[TASK on r²SCAN+rVV10 geometries] (0001)-oriented wurtzite Al0.86Sc0.14N between shorted (111)-oriented aluminum electrodes, 8-cation-layer monodomain film, zigzag-chain ordering of the minority cation, abrupt interfaces, face-centered cubic aluminum strained to match (remark: the same calculation in r2SCAN+rVV10 missed its lab check; an electrode reconstructed; includes any change in the interface's bonding): change in the electron barrier on polarization switching (pointing away from the electrode minus toward it) = -0.30 eV